gaseous BF3(thf), name: trifluoro(tetrahydrofuran)boron | binary-encounter-Bethe (BEB) theory on G0W0 levels//ωB97X-D3(BJ) (remark: not checked against measurements) | total electron-impact ionization cross section at 15 eV: 0.516 Å² | total electron-impact ionization cross section at 20 eV: 3.23 Å² | total electron-impact ionization cross section at 30 eV: 8.55 Å² | total electron-impact ionization cross section at 50 eV: 13.9 Å² | total electron-impact ionization cross section at 70 eV: 15.8 Å² | total electron-impact ionization cross section at 100 eV: 16.3 Å²
Cu(P(CH3)3)Cp adsorbed on Al-terminated θ-CuAl2(001) precovered with 6.6 CH3 per nm², 1.83 nm² cell | rev-vdW-DF2 (remark: this method missed its lab check on clean surfaces) | formation energy (against Cu(P(CH3)3)Cp(g)): -0.62 eV
amorphous InGaO_x (In/Ga = 1/2), O atom (bonded to 2 In and 2 Ga; 3.52 Å from the defect) at an O vacancy holding one H (charge -1; as H on metal; the missing O was bonded to 1 In and 2 Ga; nearest metals Ga at 1.7 Å, Ga at 1.9 Å, In at 2.2 Å, In at 3.2 Å and Ga at 3.5 Å) | r2SCAN (remark: not checked against measurements; a learned potential made the glass; the structure isn't a minimum in HSE06; metals trap two of the electrons, and in HSE06 such forms are almost never as stable as charge +1; without the cell's charged background, about 0.2 eV higher per unit of positive charge; with the core hole its sign may differ) | initial-state O 1s binding-energy shift (relative to its element's mean in the defect-free film): -0.29 eV | initial-state O 1s binding-energy shift (relative to the same atom without the defect): 0.11 eV
gas-phase reaction Ti(tBu)(OMe)3 → Ti(OMe)3 + tBu | a collision-limit estimate on ωB97M-V//PBE0-D3(BJ) (remark: not checked against measurements; unsure, as CCSD(T) disagrees) | log10 of an upper bound on the high-pressure rate constant in s⁻¹ (200 °C): -0.5 | log10 of an upper bound on the high-pressure rate constant in s⁻¹ (300 °C): 3.2 | log10 of an upper bound on the high-pressure rate constant in s⁻¹ (400 °C): 5.8